Computed values

[transition-state theory on r2SCAN+rVV10] a single Cr adatom at an A step (with a square microfacet) of Au(111) (remark: this method missed its lab check on barriers; only a scale, as the barrier is under 3 kT): hop frequency per pathway on the terrace at 25 °C = 7.3e+10 s⁻¹, hop frequency per pathway on the terrace at 100 °C = 1.3e+11 s⁻¹, hop frequency per pathway on the terrace at 250 °C = 2.4e+11 s⁻¹, hop frequency per pathway on the terrace at 400 °C = 3.5e+11 s⁻¹
[transition-state theory on r2SCAN+rVV10] isolated Ta(ads) at step B (triangular microfacet) of Os(0001) (remark: this method missed its lab check on barriers): hop frequency per pathway on the terrace at 25 °C = 37 s⁻¹, hop frequency per pathway on the terrace at 100 °C = 5500 s⁻¹, hop frequency per pathway on the terrace at 250 °C = 1.6e+06 s⁻¹, hop frequency per pathway on the terrace at 400 °C = 3.8e+07 s⁻¹
[transition-state theory on RPBE with r2SCAN+rVV10's prefactor] isolated Hf(ads) at step B (triangular microfacet) of Al(111) (remark: the same calculation in r2SCAN+rVV10 missed its lab check on barriers; the adatom is metastable, as it's lower once it enters or rearranges the surface; only a scale, as the barrier is under 3 kT): hop frequency per pathway on the terrace at 400 °C = 1e+11 s⁻¹
[transition-state theory on RPBE with PBEsol's prefactor] single Co adatom at a close-packed step on the Rh(100) surface (remark: the same calculation in r2SCAN+rVV10 missed its lab check on barriers): hop frequency per pathway on the terrace at 25 °C = 0.076 s⁻¹, hop frequency per pathway on the terrace at 100 °C = 42 s⁻¹, hop frequency per pathway on the terrace at 250 °C = 57000 s⁻¹, hop frequency per pathway on the terrace at 400 °C = 3.1e+06 s⁻¹
[transition-state theory on RPBE with r2SCAN+rVV10's prefactor] single Zr adatom at a close-packed step on the Ir(100) surface (remark: the same calculation in r2SCAN+rVV10 missed its lab check on barriers): hop frequency per pathway on the terrace at 25 °C = 0.00022 s⁻¹, hop frequency per pathway on the terrace at 100 °C = 0.38 s⁻¹, hop frequency per pathway on the terrace at 250 °C = 1800 s⁻¹, hop frequency per pathway on the terrace at 400 °C = 200000 s⁻¹
[transition-state theory on r2SCAN+rVV10 with PBEsol's prefactor] isolated Ni(ads) at step B (triangular microfacet) of Hf(0001) (remark: this method missed its lab check on barriers; the program warned about an electronic state; the slab's magnetism may be an artefact; only a scale, as the barrier is under 3 kT): hop frequency per pathway on the terrace at 400 °C = 1.4e+11 s⁻¹
[transition-state theory on r2SCAN+rVV10 with PBEsol's prefactor] a single Ru adatom at a B step (with a triangular microfacet) of Pd(111) (remark: this method missed its lab check on barriers; the adatom is metastable, as it's lower once it enters or rearranges the surface; the slab's magnetism may be an artefact; only a scale, as the barrier is under 3 kT): hop frequency per pathway on the terrace at 250 °C = 2.5e+11 s⁻¹, hop frequency per pathway on the terrace at 400 °C = 4.1e+11 s⁻¹
[transition-state theory on RPBE] a single Al adatom at a close-packed step of fcc Co(100) (remark: the same calculation in r2SCAN+rVV10 missed its lab check on barriers): hop frequency per pathway on the terrace at 25 °C = 57000 s⁻¹, hop frequency per pathway on the terrace at 100 °C = 2.3e+06 s⁻¹, hop frequency per pathway on the terrace at 250 °C = 1.5e+08 s⁻¹, hop frequency per pathway on the terrace at 400 °C = 1.6e+09 s⁻¹
[transition-state theory on RPBE with PBEsol's prefactor] isolated Ti(ads) at step B (triangular microfacet) of Pt(111) (remark: the same calculation in r2SCAN+rVV10 missed its lab check on barriers; the adatom is metastable, as it's lower once it enters or rearranges the surface): hop frequency per pathway on the terrace at 25 °C = 1.1e+09 s⁻¹, hop frequency per pathway on the terrace at 100 °C = 5.6e+09 s⁻¹, hop frequency per pathway on the terrace at 250 °C = 3.7e+10 s⁻¹, hop frequency per pathway on the terrace at 400 °C = 1e+11 s⁻¹
[transition-state theory on r2SCAN+rVV10] one Fe adatom at the A step of Ag(111), the step with a square microfacet (remark: this method missed its lab check on barriers): hop frequency per pathway on the terrace at 25 °C = 6.9e+10 s⁻¹
[transition-state theory on r2SCAN+rVV10] one Ta adatom at the A step of Cu(111), the step with a square microfacet (remark: this method missed its lab check on barriers; the adatom is metastable, as it's lower once it enters or rearranges the surface; functionals disagree on its spin): hop frequency per pathway on the terrace at 25 °C = 7.5e+10 s⁻¹